α-cristobalite SiO₂(101) with a single-silanol density of 4.9 nm⁻², band of the antisymmetric Ti-O stretch of O bonded to C and Ti (mixed with the O-C stretch of CH3 bonded to O; one mode per cell) at the reacting site after the step Hf-O-H* + Ti(OMe)4 → Hf-O-Ti(OMe)3* + MeOH (earlier: HfCl4 binds at O-H and loses Cl as HCl, then H2O replaces the grafted group's Cl with OH, releasing HCl (three times)), 1.6 nm² surface cell by PBEsol (remark: not checked against measurements; the product may have lower forms) -> infrared intensity (per cell, field normal to the surface) 26 km/mol